crystal	space group	case	method	remark	⁶⁹Ga isotropic hyperfine coupling [MHz]	b(⁶⁹Ga) (axial hf term, A∥ = a + 2b) [MHz]
wurtzite GaN	P6$_{3}$mc	Ga-site Fe neighboring Ga-site B (FeGa–BGa), charge +1, spin 3, about C1 symmetry, nucleus: Ga with 4 N at 1.94 to 1.96 Å, 3.18 Å from the atom with the most spin	PBEsol on HSE06 geometries	a state with opposed spins is lower; not HSE06's ground state; the isotropic part lacks core polarization	8.19	1.19